Calculated properties

Q: What does r2SCAN give for orthorhombic Fe$_{3}$CoIr$_{3}$In (Pmmm) (remark: doubtful: it includes the strain energy of another functional's geometry)?
A: The excess enthalpy over a mechanical mixture of Pmmm Fe$_{3}$Ir$_{4}$In and Pmmm Fe$_{3}$Co$_{4}$In is -4.339 meV atom⁻¹.